With r²SCAN, we obtain for an O atom (bonded to 2 In and 2 Zn; 3.45 Å from the defect) at an O vacancy holding two H (charge +2; as one H on metal and a hydroxyl; the missing O was bonded to 1 In and 3 Zn; nearest metals Zn at 1.7 Å, In at 1.9 Å, Zn at 2.2 Å, Zn at 2.7 Å and In at 3.3 Å) in amorphous In-Zn oxide (In:Zn = 1:2) (remark: such values missed their lab check; a learned potential made the glass) an oxygen-17 quadrupolar coupling C_Q of -2.91 MHz and an EFG tensor asymmetry of 0.44.
With r²SCAN, we obtain for an O atom (bonded to 2 In and 1 Ga; 3.42 Å from the defect) at interstitial H (charge +1; as a hydroxyl; nearest metals Ga at 2.3 Å, In at 2.4 Å, In at 2.6 Å, Ga at 2.7 Å and In at 2.9 Å) in amorphous In-Ga oxide (In:Ga = 1:2) (remark: such values missed their lab check; a learned potential made the glass) an oxygen-17 quadrupolar coupling C_Q of 4.69 MHz and an EFG tensor asymmetry of 0.48.